Computed values

At the DFT-r2SCAN level, Rh3CrS4 (space group P-43m, no. 215) shows an electric field gradient V_zz at Cr of 0.00 ×10²¹ V/m², an electric field gradient V_zz at Rh of -2.97 ×10²¹ V/m², a η of the EFG at Rh of 0.00, an electric field gradient V_zz at S of -8.71 ×10²¹ V/m², a η of the EFG at S of 0.00 and an unsigned quadrupole coupling constant (QCC) of S of 14.6 MHz. According to r2SCAN+rVV10, Ga2Ba3Sb4 (space group C2/c, no. 15) has a B_0 of 35 GPa. According to DFT-r2SCAN, SnPtTe (space group Pca21, no. 29) has a number of electrons in occupied 5s states per Te atom of 1.8, a barycentre of the filled part of the Te 5s band referenced to the valence band edge E_v of -11.68 eV, a number of electrons in occupied 5p states per Te atom of 4.2 and a barycentre of the filled part of the Te 5p band referenced to the valence band edge E_v of -3.38 eV. According to DFT-r2SCAN, AlInAg2Y4 (space group R-3m, no. 166) has a number of electrons in occupied 4d states per Y atom of 2.0, an occupied Y 4d band centre relative to E_F of -1.98 eV, a number of electrons in occupied 4d states per Ag atom of 9.8, an occupied Ag 4d band centre relative to E_F of -5.11 eV, a number of electrons in occupied 5s states per In atom of 1.2 and an occupied In 5s band centre relative to E_F of -5.85 eV.